Computed values

With r2SCAN+rVV10//rev-vdW-DF2, we obtain for the reaction Mo((CH3)3CN)2(N(CH3)2)2* → Mo((CH3)3CN)2(CH3NCH2)(N(CH3)2)* + H* on Si-terminated tetragonal MoSi2(112) precovered with 19.4 Mo per nm² (periodic surface cell of 1.65 square nanometres) (remark: the same calculation in rev-vdW-DF2 missed its lab check on clean surfaces' barriers; the clean surface was searched harder than the layer; only an estimate, as no saddle converged) an energy of the transition state less that on the clean surface, both relative to the gas of -4.66 eV.
With optB88-vdW//rev-vdW-DF2, we obtain for the elementary step CHCCHC* → CCHC* + CH* on Ir(111) at an O precoverage of 5.8 nm⁻² (periodic surface cell of 1.03 square nanometres) (remark: the same calculation in rev-vdW-DF2 missed its lab check on clean surfaces' barriers; the barrier may be too high, as the path starts above the reactants' lowest state; the layer rearranges into a higher form than its reference, and a lower one may exist; the clean surface's value is doubtful) an energy of the transition state less that on the clean surface, both relative to the gas of 1.44 eV.
With RPBE//rev-vdW-DF2, we obtain for the reaction Rh(acac)(cod)* → Rh(CH3C(O)CHC(CH2)O)(cod)* + H* on Rh(211) precovered with 5.6 Al per nm² (1.78 nm² cell, acac: acetylacetonate, cod: 1,5-cyclooctadiene) (remark: the clean surface was searched harder than the layer) an energy of the transition state less that on the clean surface, both relative to the gas of -0.26 eV.
Calculations on the elementary step Mo(N(CH₃)₂)4(ads) → Mo(N(CH₃)₂)3(ads) + N(CH₃)₂(ads) on an Mo(110) surface precovered by 14.3 Zn per nm² (periodic surface cell of 1.75 square nanometres) with rev-vdW-DF2 (remark: this method missed its lab check on clean surfaces' barriers; DFT didn't follow the whole path; it binds differently on the clean surface) yield an energy of the transition state less that on the clean surface, both relative to the gas of 3.92 eV.